thermal ALD of NiSi on Ni/Si-terminated NiSi(111) from Ni(EtCp)2, then SiH₄, then H₂, doses: 10 Pa for 2 s then 100 Pa for 10 s then 100 Pa for 10 s, with 5 s purges / a mean-field microkinetic model on rev-vdW-DF2 (worse than guessing on published processes) (remark: this model missed its lab check; growth from the precursor alone may be false; the model has no sink for the precursor's carbon, so any that stays limits growth; unlimited, CVD-like growth from an endless supply of gas, off the film's composition, with solid C favoured; the amount may depend on the film's assumed reach) / net Ni growth per cycle (400 °C) 52 atoms/nm² / net Si growth per cycle (400 °C) 100 atoms/nm²
thermal Ni₂Si ALD with Ni(CH₂CHCH₂)₂ as the precursor followed by SiH₄ and then H₂ as co-reactants on the Ni-terminated (100) face of δ-Ni₂Si (b axis shortest, c axis longest), doses: 10 Pa for 2 s then 100 Pa for 10 s then 100 Pa for 10 s, with 5 s purges / a mean-field microkinetic model on rev-vdW-DF2 (worse than guessing on published processes) (remark: this model missed its lab check; growth from the precursor alone may be false; the precursor already loosens a ligand as it lands; the model has no sink for the precursor's carbon, so any that stays limits growth; saturation is unsure, as dense layers rebuild the surface; unlimited, CVD-like growth from an endless supply of gas, off the film's composition, with solid C favoured; the amount may depend on the film's assumed reach) / net Ni growth per cycle (300 °C) 580 atoms/nm²
thermal atomic layer deposition of nickel on Ni(111) from nickel acetylacetonate (Ni(acac)2) and HCHO, doses: 10 Pa for 2 s then 100 Pa for 10 s, with 5 s purges, acac: acetylacetonate / a mean-field microkinetic model on optB88-vdW//rev-vdW-DF2 (worse than guessing on published processes) (remark: this model missed its lab check; the model has no sink for the precursor's carbon, so any that stays limits growth; no growth of Ni, with solid C favoured; that may be false, as this functional puts deposition too far uphill) / net Ni growth per cycle (100 °C) 0.00 atoms/nm² / net Ni growth per cycle (200 °C) 0.099 atoms/nm²
thermal ALD of NiSi2 on Si-terminated NiSi2(111) from Ni(EtCp)2, then Si2Cl6, then H2, doses: 10 Pa for 2 s then 100 Pa for 10 s then 100 Pa for 10 s, with 5 s purges / a mean-field microkinetic model on r2SCAN+rVV10//rev-vdW-DF2 (worse than guessing on published processes) (remark: this model missed its lab check; growth from the precursor alone may be false; the model has no sink for the precursor's carbon, so any that stays limits growth; saturation is unsure, as dense layers rebuild the surface; unlimited, CVD-like growth from an endless supply of gas, off the film's composition, with solid C favoured) / net Ni growth per cycle (300 °C) 1.2 atoms/nm² / net Si growth per cycle (300 °C) 0.00 atoms/nm² / net Ni growth per cycle (400 °C) 21 atoms/nm² / net Si growth per cycle (400 °C) 0.066 atoms/nm²